1. wolframite-type ScTaO4 (P2/c), Re substituting for Ta, 1 in 4: PET-OMat-S (machine-learned potential) substitution energy 6.0 eV
2. platinum nickel selenide Pt3NiSe8 (R-3m), Br incorporated on the Se sublattice (BrSe) (next to 3 Pt), 1 in 32: optB86b-vdW density of states within about 0.4 eV of the Fermi level 0.294 states/eV per atom
3. CdAt2 (R-3m), two-dimensional structure, 1 layer: r2SCAN+D3(BJ) ionization energy 6.0 eV
4. Ga5NP3As (11-20) (R3m), 5.6 Å film: HISS calculated band gap 1.5 eV
5. palladium niobium selenide PdNb2Se6 (C2/m): LDA density of states within about 0.4 eV of the Fermi level 0.250 states/eV per atom
6. HfSe3 (hafnium triselenide) (P21/m), Mg incorporated on the Se sublattice (MgSe) (site 3 of 3), 1 in 24: rVV10 substitution energy 1.5 eV
7. Mg3BN3 (magnesium boron nitride) (P4/mmm): HISS calculated band gap 1.9 eV
8. Pt2NiGe4 (R-3m), neutral Ge vacancy (6-fold site), 28-atom cell: HSE density of states within about 0.4 eV of the Fermi level 0.297 states/eV per atom